Simulation summary

We ran GFN1-xTB (tight binding) on chlorine incorporated on the selenium sublattice (ClSe) (site 3 of 4) in Ti2WMoSe8 [Imm2] (1 out of 16) (remark: doubtful: it relaxed to a cell whose proportions differ from the given one's by over 8%) and found that its density of states within about 0.4 eV of the Fermi energy is 0.676 states/eV per atom.

When the (11-20) surface of PdSn [P63/mmc] (6.1 Å film) is calculated with r²SCAN, the work function is 4.52 eV.

We ran r2SCAN+SOC on a (10-11)-oriented Sr4S3 surface [R-3m] (slab thickness = 10.9 Å) and found that its density of states within about 0.2 eV of the Fermi energy is 0.300 states/eV per atom.

We ran HSE12s on neutral calcium on the platinum site (CaPt) (13-fold site) in Ba2CaPt7B2 [C2/m] (36-atom simulation cell) and found that its density of states within about 0.4 eV of the Fermi energy is 0.238 states/eV per atom.

When a (100)-oriented Si7C surface [I-42m] (slab thickness = 5.2 Å) is calculated with MACE-MPA-0 (machine-learned potential), the surface energy σ is 1.20 J/m².

We ran SCAN+rVV10 on neutral platinum on the gallium site (PtGa) in Pt4GaSn [P4/mmm] (24-atom simulation cell) and found that its density of states within about 0.4 eV of the Fermi energy is 0.465 states/eV per atom.

We ran HSE06+D3(BJ) on NbSn2PtSe8 [P2/m] and found that its calculated E_gap is 0.00 eV.

We ran GGA-PBEsol on gold incorporated on the tin sublattice (AuSn) in BaSn3O4 [P-62c] (1 out of 12) and found that its substitution energy E_sub is 3.75 eV.

We ran r²SCAN on the (11-20) surface of InSbSnS [R3m] (7.1 Å film) and found that its calculated E_gap is 0.80 eV.

We ran PET-OMAD-S (machine-learned potential) on Zr4AuAg [P4/mmm] and found that its isotropic shear modulus μ (Hill approximation) is 28.23 GPa, its E_Hill is 77.93 GPa, its elastic constant C11 is 143.6 GPa, its elastic constant C12 is 71.81 GPa, its elastic constant C13 is 107.8 GPa and its elastic constant C33 is 121.9 GPa.

When a (010)-oriented InGaPAs surface [Pmm2] (slab thickness = 14.2 Å) is calculated with r²SCAN, the surface energy σ is 0.68 J/m².

We ran GGA-PBEsol on a neutral missing niobium atom (VNb) (site 1 of 2) in Ti2TaNbC2 [P3m1] (pure-element reservoirs, 48-atom supercell) and found that its E_f is 5.33 eV.

We ran PET-OMat-S (machine-learned potential) on a neutral missing silver atom (VAg) (next to 2 Ag, 3 Al and 7 Zn) in Ag3Zn4Al2 [C2/m] (pure-element reservoirs, 36-atom supercell) and found that its E_f is 0.54 eV.

We ran GGA-PBEsol on a (010)-oriented Sr2SnO2S2 surface [C2/m] (slab thickness = 9.5 Å) and found that its EA is 2.07 eV.

When Mn3CoSi4 [R3] is calculated with GGA-PBEsol, the density of states within about 0.4 eV of the Fermi energy is 0.814 states/eV per atom, the near-EF spin polarization is -4.88 % and the highest spin moment of any atom is 0.512 Bohr magnetons.

We ran MACE-MPA-0 (machine-learned potential) on Zn4Ge4Te3Se [P3m1] and found that its formation enthalpy is 0.02 eV/atom.

We ran BEEF-vdW on a neutral Al vacancy in RuPtZnAl [F-43m] (32-atom cell, from the pure elements) (remark: doubtful: it includes the strain energy of another functional's geometry) and found that its E_f is 3.62 eV.

When Cu3AgCd2Ge2Te8 [C2] is calculated with PET-MAD-S 1.6+D3(BJ) (machine-learned potential), the polycrystalline shear wave velocity is 1.722 km/s and the Debye temperature ΘD from the average sound velocity is 187.4 K.

We ran r2SCAN+rVV10 on a (001)-oriented CoTeO3 surface [Pnma] (slab thickness = 10.5 Å) (remark: not the ground state; doubtful: it includes the strain energy of another functional's geometry) and found that its surface energy σ is 0.84 J/m².

When lead incorporated on the vanadium sublattice (Pb_V) in A15 V3Ge [Pm-3n] (1 out of 24) is calculated with vdW-DF-cx, the density of states within about 0.4 eV of the Fermi energy is 0.975 states/eV per atom.

We ran GGA-PBEsol on a neutral missing nitrogen atom (VN) (site 2 of 2) in Ga3N2P [R3] (24-atom simulation cell) and found that its calculated largest eigenvalue gap in the neighborhood of the Fermi level is 0.359 eV and its calculated electronic gap between occupied and empty levels is 0.000 eV.

We ran PET-OMat-S (machine-learned potential) on SrCaMo2O8 [I-4] and found that its average volume per atom is 14.3 A^3/atom.

We ran r²SCAN on a (001)-oriented YbPdZn surface [Pnma] (slab thickness = 7.8 Å) and found that its work function is 2.76 eV.

When phosphorus incorporated on the oxygen sublattice (PO) in 3R-AgAlO2 (1 out of 26) is calculated with EV93, the net magnetic moment of the simulation cell (spin only) is 0.997 Bohr magnetons and the highest spin moment of any atom is 0.305 Bohr magnetons.

When a (001)-oriented SrMg2Pt surface [Cmcm] (slab thickness = 16.2 Å) is calculated with vdW-DF-C09 (remark: doubtful: it includes the strain energy of another functional's geometry), the surface energy σ is 1.02 J/m².

When a neutral missing palladium atom (VPd) (site 3 of 3) in Pd5Au2Ag [Pbam] (32-atom simulation cell) is calculated with optB88-vdW, the density of states within about 0.4 eV of the Fermi energy is 1.124 states/eV per atom.

When a neutral missing lanthanum atom (VLa) (site 1 of 2) in La2Cd2PSbO2 [P4mm] (32-atom simulation cell) is calculated with r²SCAN, the avg. 1NN radial relaxation around the defect (+ outward, − inward) is 0.282 angstrom and the greatest distance moved by any host atom is 0.285 angstrom.

When Sr2Zn2In3Ga3 [C2] is calculated with PET-OMat-S (machine-learned potential), the average volume per atom is 24.5 A^3/atom.

We ran rSCAN on boron incorporated on the oxygen sublattice (BO) in pyrite-type MgO2 (1 out of 32) (remark: doubtful: it includes the strain energy of another functional's geometry) and found that its substitution energy E_sub is 3.67 eV.

When a neutral missing copper atom (VCu) (6-fold site) in Y2Ni2Cu3 [C2/m] (pure-element reservoirs, 28-atom supercell) is calculated with r²SCAN, the E_f is 1.48 eV.

We ran r²SCAN on cadmium incorporated on the nickel sublattice (CdNi) (site 2 of 2) in MgNi2SbO6 [R3] (1 out of 8) (remark: doubtful) and found that its substitution energy E_sub is 0.39 eV.

We ran HSE on Pb substituting for Sn (site 3 of 3) in Sn3Ge4Te7 [Cm] (1 in 12) (remark: doubtful: the cells may differ in a second way, such as a distortion that only some of them made, so their differences needn't come from the stated change) and found that its calculated largest eigenvalue gap in the neighborhood of the Fermi level is 0.551 eV and its calculated electronic gap between occupied and empty levels is 0.551 eV.